Calculations on YB2 (yttrium diboride) in I4/mmm, No. 139 with DFT-LDA yield a ΔH_f of 0.39 eV atom⁻¹.

With rev-vdW-DF2, we obtain for CGe3Sn4 in P-4m2, No. 115 a volume per atom of 26.5 A^3/atom.

With WC, we obtain for Cs2PdS2 in Immm a volume per atom of 28.0 A^3/atom.

Calculations on ordered Cd0.5Hg0.25Zn0.25Se in P3m1, No. 156 with DFT (PBEsol) yield a c44 of 14.46 GPa, a ν (Hill average) of 0.360, a longitudinal sound speed in the polycrystalline material of 3.479 km/s, an aggregate shear-wave velocity V_S of 1.628 km/s and an elastic Debye temperature θ_D of 182.4 K.